Calculated properties

Task: estimate the PBEsol result for GaAuAg₂F₆ (space group C2/m, no. 12).
Answer: softest optical mode frequency at q = 0 (negative if unstable) 61.29 1/cm

Task: estimate the PET-OMat-S (machine-learned potential) result for W₂La₂C₃ (space group C2/m, no. 12).
Answer: softest optical mode frequency at q = 0 (negative if unstable) 97.13 1/cm

Q: What does PBEsol give for ScYGe₂O₇ (space group C2, no. 5)?
A: The softest optical mode frequency at q = 0 (negative if unstable) is 80.64 1/cm.

Task: estimate the SevenNet-0 (machine-learned potential) result for GeCu₃O₄ (space group Pc, no. 7).
Answer: softest optical mode frequency at q = 0 (negative if unstable) 39.96 1/cm